When a free-standing (111) film of 5 cation layers cut from monoclinic (P21/c) ZrO2 (1×2 cell, bare) is calculated with r2SCAN+rVV10 (remark: not checked against measurements), the longitudinal surface stress along the 7.33 Å edge of the surface cell (negative if compressive) is 4.41 N/m, the transverse surface stress (90° to the 7.33 Å cell axis, tensile > 0) is 1.79 N/m and the absolute in-plane shear surface stress parallel to the 7.33 Å cell edge is 1.36 N/m.